Computed values

Compound & Space group & System & Functional & Work function φ [eV] \\
\hline
monoclinic BaN$_{2}$ (barium pernitride) & C2/c & (111) slab & DFT (PBEsol) & 2.06 \\